Computed values

* BaSrIrO4 (space group I4mm), -2.4% biaxial strain in the (001) plane: LDA density of states within about 0.2 eV of the Fermi level 0.492 states/eV per atom
* tetragonal Co$_2$FePd$_2$ (space group No. 139): RPBE density of states within about 0.2 eV of the Fermi level 0.826 states/eV per atom, spin polarisation near the Fermi level -68.76 %, largest spin moment on one atom 2.772 μB
* orthorhombic lead zirconate titanate 50/50 (space group No. 25), under uniaxial strain of +1% in the [001] direction: PBE theoretical band gap 2.37 eV
* orthorhombic CoCu$_2$Ti (space group No. 47), under uniaxial strain of +1.5% in the [100] direction: PBEsol magnetic moment 0.10 μB/atom